- Na₂CuF₄ (P2₁/c), (102̄) facet, Na-terminated, with F beneath, from the bulk band edges: HSE06 CBM depth below vacuum 2.13 eV
- Ti₂NbBi (P4/mmm), (100) facet, terminated by a half-occupied layer of NbBi, with 2 Ti beneath: r2SCAN E_surf 1.65 J m⁻²